DFT results

According to RPBE//rev-vdW-DF2, the reaction CH3CC* + O* → CH2CC* + OH* on the Ru(0001) surface has an activation energy E_a (reference: reactants adsorbed separately) of 1.57 eV.
At the RPBE//rev-vdW-DF2 level, MoF6* + Si* → MoF5* + SiF* on Mo(110) (10.7 Si/nm² precoverage) (cell cross-section 1.12 nm^2) (remark: the surface itself rearranges; an adsorbed state may be short-lived; only an estimate, as no saddle converged; further bonds break past the saddle) shows an activation energy E_a (reference: reactants adsorbed separately) of 0.51 eV.
At the RPBE//rev-vdW-DF2 level, the reaction Rh(acac)(CO)2* + H* → Rh(CO)2* + Hacac* on Rh(211) (Hacac: acetylacetone (enol), acac: acetylacetonate) shows an activation energy E_a (reference: reactants adsorbed separately) of 0.72 eV.
At the rev-vdW-DF2 level, the reaction Ir(EtCp)* + H* → Ir* + EtCpH* on Ir(111) (EtCpH: 1-ethylcyclopentadiene) (remark: this method missed its lab check; the path may rise further; only an estimate, as no saddle converged) shows an activation energy E_a (reference: reactants adsorbed separately) of 1.86 eV.